tetragonal Zr$_{5}$Ge$_{4}$ (zirconium germanide) in #92
functional: r2SCAN
root-mean-square Fermi velocity: 2.25 10⁵ m/s
plasma frequency along a: 2.21 eV
plasma frequency along b: 2.21 eV
plasma frequency along c: 1.51 eV

orthorhombic intermetallic SrRh$_{2}$Al$_{10}$ in #63
functional: r2SCAN
root-mean-square Fermi velocity: 5.73 10⁵ m/s
plasma frequency along a: 2.85 eV
plasma frequency along b: 2.61 eV
plasma frequency along c: 2.85 eV

Sc3GeAs2 in Immm
functional: r2SCAN
root-mean-square Fermi velocity: 5.84 10⁵ m/s
plasma frequency along a: 4.30 eV
plasma frequency along b: 3.72 eV
plasma frequency along c: 3.22 eV

tetragonal KOsSi (potassium osmium silicide) in #129
functional: r2SCAN
root-mean-square Fermi velocity: 4.17 10⁵ m/s
plasma frequency along a: 3.76 eV
plasma frequency along b: 3.76 eV
plasma frequency along c: 0.71 eV

hexagonal intermetallic ZrTi$_{2}$ in #191
functional: r2SCAN
root-mean-square Fermi velocity: 2.51 10⁵ m/s

Sc2RhGa in P4/mmm
functional: r2SCAN
root-mean-square Fermi velocity: 5.27 10⁵ m/s
plasma frequency along a: 4.57 eV
plasma frequency along b: 4.57 eV
plasma frequency along c: 4.79 eV

rhombohedral V$_{5}$Al$_{2}$C$_{3}$ (vanadium aluminum carbide) in #166
functional: r2SCAN
root-mean-square Fermi velocity: 3.24 10⁵ m/s
plasma frequency along a: 4.12 eV
plasma frequency along b: 4.12 eV
plasma frequency along c: 1.28 eV

tetragonal intermetallic Pt$_{2}$AgGa in #123
functional: r2SCAN
root-mean-square Fermi velocity: 11.69 10⁵ m/s
plasma frequency along a: 6.62 eV
plasma frequency along b: 6.62 eV
plasma frequency along c: 7.59 eV

3R-NbSe2 in R3m
functional: r2SCAN
root-mean-square Fermi velocity: 2.66 10⁵ m/s
plasma frequency along a: 3.32 eV
plasma frequency along b: 3.32 eV
plasma frequency along c: 0.98 eV
mean plasma frequency within the layers in r2SCAN: 3.32 eV

tetragonal ZrTa$_{2}$N (zirconium tantalum nitride) in #129
functional: r2SCAN
root-mean-square Fermi velocity: 4.38 10⁵ m/s
plasma frequency along a: 4.83 eV
plasma frequency along b: 4.83 eV
plasma frequency along c: 3.84 eV

Pd3Se4 in Fd-3m
functional: r2SCAN
root-mean-square Fermi velocity: 3.77 10⁵ m/s
plasma frequency along a: 2.86 eV
plasma frequency along b: 2.86 eV
plasma frequency along c: 2.86 eV

rhombohedral Sc$_{4}$HfN$_{4}$ (scandium hafnium nitride) in #166
functional: r2SCAN
root-mean-square Fermi velocity: 4.13 10⁵ m/s
plasma frequency along a: 4.20 eV
plasma frequency along b: 4.20 eV
plasma frequency along c: 1.80 eV

cubic Pd$_{3}$S$_{4}$ (palladium sulfide) in #227
functional: r2SCAN
root-mean-square Fermi velocity: 2.99 10⁵ m/s
plasma frequency along a: 1.89 eV
plasma frequency along b: 1.89 eV
plasma frequency along c: 1.89 eV

monoclinic intermetallic Mg$_{4}$CuIn in #15
functional: r2SCAN
root-mean-square Fermi velocity: 8.44 10⁵ m/s
plasma frequency along a: 5.80 eV
plasma frequency along b: 4.96 eV
plasma frequency along c: 5.52 eV

hexagonal SrSi$_{2}$ (strontium silicide) in #191
functional: r2SCAN
root-mean-square Fermi velocity: 7.38 10⁵ m/s
plasma frequency along a: 6.89 eV
plasma frequency along b: 6.89 eV
plasma frequency along c: 3.30 eV

orthorhombic Zr$_{2}$AlSi$_{2}$ (zirconium aluminum silicide) in #71
functional: r2SCAN
root-mean-square Fermi velocity: 5.30 10⁵ m/s
plasma frequency along a: 3.56 eV
plasma frequency along b: 4.68 eV
plasma frequency along c: 4.35 eV

hexagonal GaHf$_{3}$N$_{2}$ (gallium hafnium nitride) in #194
functional: r2SCAN
root-mean-square Fermi velocity: 3.76 10⁵ m/s
plasma frequency along a: 3.28 eV
plasma frequency along b: 3.28 eV
plasma frequency along c: 2.78 eV

cubic intermetallic HfMoTc$_{2}$ in #225
functional: r2SCAN
root-mean-square Fermi velocity: 5.22 10⁵ m/s
plasma frequency along a: 3.92 eV
plasma frequency along b: 3.92 eV
plasma frequency along c: 3.92 eV

half-Heusler MgPdSb
functional: r2SCAN
root-mean-square Fermi velocity: 8.91 10⁵ m/s
plasma frequency along a: 6.33 eV
plasma frequency along b: 6.33 eV
plasma frequency along c: 6.33 eV

C15 CaPt$_{2}$
functional: r2SCAN
root-mean-square Fermi velocity: 4.95 10⁵ m/s
plasma frequency along a: 4.85 eV
plasma frequency along b: 4.85 eV
plasma frequency along c: 4.85 eV

SrPtGe2 in Immm
functional: r2SCAN
root-mean-square Fermi velocity: 5.19 10⁵ m/s
plasma frequency along a: 4.45 eV
plasma frequency along b: 2.29 eV
plasma frequency along c: 3.10 eV

Ti$_{2}$InC MAX phase
functional: r2SCAN
root-mean-square Fermi velocity: 5.15 10⁵ m/s
plasma frequency along a: 4.24 eV
plasma frequency along b: 4.24 eV
plasma frequency along c: 1.74 eV

hexagonal close-packed Ru
functional: r2SCAN
root-mean-square Fermi velocity: 7.29 10⁵ m/s
plasma frequency along a: 8.60 eV
plasma frequency along b: 8.60 eV
plasma frequency along c: 9.72 eV

L12 AgAu$_{3}$
functional: r2SCAN
root-mean-square Fermi velocity: 13.56 10⁵ m/s
plasma frequency along a: 8.53 eV
plasma frequency along b: 8.53 eV
plasma frequency along c: 8.53 eV